DFT results

Ge in Fd-3m, interstitial Co at the 90° Shockley partial, Burgers vector 1/6⟨112⟩, line along ⟨110⟩, glide plane (111), core structure: glide set, with the double-period reconstruction, one defect per 16.1 Å of line
functional: HSE06 on r²SCAN geometries
remark: the same calculation in r2SCAN missed its lab check in Si; an electronic state is unsure
binding energy to the dislocation (positive if they attract, Fermi level 0.04 eV above the valence band): 0.14 eV
binding energy to the dislocation (positive if they attract, Fermi level 0.61 eV above the valence band): 0.73 eV

reaction (Cp)* → cyclo[CCHCHCHCH]* + H* on Si-terminated NiSi2(111) precovered with 5.2 CH3 per nm², supercell area of 1.15 nm²
functional: optB88-vdW//rev-vdW-DF2
remark: the same calculation in rev-vdW-DF2 missed its lab check on clean surfaces' barriers
activation barrier from the adsorbed reactant: 1.40 eV
reverse activation barrier from the separately adsorbed products: 1.28 eV
energy of the transition state less that on the clean surface, both relative to the gas: 0.54 eV

0.25 ML O(fcc)/Ir(111)-(2×2), Cl atom (bonded to Si) of intact adsorbed SiCl2, adsorbed at an areal density of 0.98/nm²
functional: r²SCAN ΔSCF on r²SCAN+rVV10 geometries
remark: not checked against measurements; a bond of the surface opens
core-level Cl 2p3/2 binding-energy shift (relative to Cl bonded to Si in gaseous SiCl2, after adding the adsorbate-free surface's work function): -1.65 eV
initial-state part of the Cl 2p3/2 shift (relative to Cl bonded to Si in gaseous SiCl2, after adding the adsorbate-free surface's work function): 0.21 eV
final-state (screening) part of the Cl 2p3/2 shift (relative to Cl bonded to Si in gaseous SiCl2, after adding the adsorbate-free surface's work function): -1.86 eV

ZrB2 in P6/mmm, Sb on Zr's site
functional: optB86b-vdW on r²SCAN geometries
remark: not checked against measurements; may not be converged with the cell's size
solution energy (against bulk Sb and bulk Zr): 7.40 eV